With HSE06 hybrid DFT, we obtain for a La atom occupying an Al lattice site in zinc blende AlP in F-43m (neutral charge state) (remark: from a small supercell, whose images affect the defect strongly) a direction-independent on-site spring constant k of lanthanum of 9.9 eV/Å².